When the P(N) defect in β-Si3N4 in #176 (charge +2, on the N site with 3 Si at 1.73 Å, atom: P with 1 N at 1.85 Å and 3 Si at 2.19 Å, part of the defect) is calculated with DFT (r2SCAN), the ground-state Bader charge of P is -0.80 e.

When the Gd(Al) defect in alpha-Al2O3 in #167 is calculated with DD-RSH-CAM (remark: a charge may not be stable; the carriers may be the host's own; the host's gap may be too wide; 4f levels left out), the E(+1/+2) - E_VBM is 1.78 eV and the E_CBM - E(+1/+2) is 8.20 eV.